First-principles data

Crystal & System & Method & Ground-state q_Bader(Si) [e] & Si Bader charge variation ΔQ with respect to the perfect lattice [e] \\
\hline
4H-SiC & N_{i}-S_{C} complex, 4H polytype, charge +1, on the C site with 4 Si at 1.88 to 1.90 Å, atom: Si with 3 C at 1.87 to 2.10 Å, 1 N at 1.90 Å and 1 S at 2.19 Å, 1.9 Å from the defect & r2SCAN & 2.74 & 0.00 \\